Simulation summary

Within ωB97M-V//ωB97X-D3(BJ), the unimolecular decomposition of SbH⁻ to Sb and H⁻ in vacuum (remark: not checked against measurements) is found to have a 0 K dissociation energy of 3.02 eV.
Within ωB97M-V//ωB97X-D3(BJ), gas-phase elimination of atomic iodine from SnCl₂I⁺ yielding SnCl₂⁺ (remark: not checked against measurements) is found to have a 0 K dissociation energy of 2.33 eV.
the unimolecular dissociation pathway SiCl₃(NiPr₂)⁻ → NiPr₂⁻ + SiCl₃ in vacuum was studied in ωB97M-V//ωB97X-D3(BJ) (remark: not checked against measurements), where its 0 K dissociation energy equals 3.57 eV.
the gas-phase dissociation SnHEt3⁻ → SnHEt2⁻ + C2H5 was studied in ωB97M-V//ωB97X-D3(BJ) (remark: not checked against measurements; the ion is at best metastable), where its 0 K dissociation energy equals 0.40 eV.
the gas-phase dissociation W(iPr)F5⁻ → WF5⁻ + iPr was studied in ωB97M-V//ωB97X-D3(BJ) (remark: not checked against measurements), where its 0 K dissociation energy equals 2.28 eV.
Within ωB97M-V//ωB97X-D3(BJ), the gas-phase dissociation WHCl3⁺ → WCl3 + H⁺ (remark: not checked against measurements) is found to have a 0 K dissociation energy of 7.95 eV.
the gas-phase dissociation MoO2FCl⁻ → MoO2Cl + F⁻ was studied in ωB97M-V//ωB97X-D3(BJ) (remark: not checked against measurements), where its 0 K dissociation energy equals 4.64 eV.
the gas-phase dissociation SbHCl⁺ → SbCl⁺ + H was studied in ωB97M-V//ωB97X-D3(BJ) (remark: not checked against measurements), where its 0 K dissociation energy equals 2.40 eV.
Within ωB97M-V//ωB97X-D3(BJ), the gas-phase dissociation Co(CO)2(NO)(CNMe)⁺ → Co(CO)2(NO) + CNMe⁺ (CNMe: methyl isocyanide) (remark: not checked against measurements; spin-contaminated) is found to have a 0 K dissociation energy of 6.13 eV.
the gas-phase fragmentation reaction [HNCO]⁺ → [NH]⁺ + CO (parent molecule: isocyanic acid) was studied in ωB97M-V//ωB97X-D3(BJ) (remark: not checked against measurements; a ground state's spin is unsure), where its 0 K dissociation energy equals 5.69 eV.
the gas-phase dissociation GaMe3(OH2)⁻ (in loosely held pieces) → GaMe2(OH2) + CH3⁻ was studied in ωB97M-V//ωB97X-D3(BJ) (remark: not checked against measurements; the ion is at best metastable; a dipole-bound anion wouldn't show in this basis), where its 0 K dissociation energy equals 3.06 eV.
Within ωB97M-V//ωB97X-D3(BJ), the gas-phase dissociation Sn(tBu)(NMe2)⁺ → Sn(NMe2) + tBu⁺ (remark: not checked against measurements) is found to have a 0 K dissociation energy of 1.52 eV.
gas-phase elimination of atomic bromine from SbClBr₂⁺ yielding SbClBr⁺ was studied in ωB97M-V//ωB97X-D3(BJ) (remark: not checked against measurements), where its 0 K dissociation energy equals 0.95 eV.
the gas-phase dissociation SiCl3(dmp)⁻ → SiCl2(dmp)⁻ (as loosely held pieces) + Cl (dmp: 3-dimethylaminopropyl) was studied in ωB97M-V//ωB97X-D3(BJ) (remark: not checked against measurements), where its 0 K dissociation energy equals 2.86 eV.
Within ωB97M-V//ωB97X-D3(BJ), the Br⁻ + WOBr₂ dissociation channel of isolated WOBr₃⁻ (remark: not checked against measurements; a ground state's spin is unsure) is found to have a 0 K dissociation energy of 2.52 eV.
Within ωB97M-V//ωB97X-D3(BJ), the gas-phase dissociation MoCp2F2⁻ (rearranged) → MoCpF2 + Cp⁻ (remark: not checked against measurements; a ground state's spin is unsure) is found to have a 0 K dissociation energy of 1.85 eV.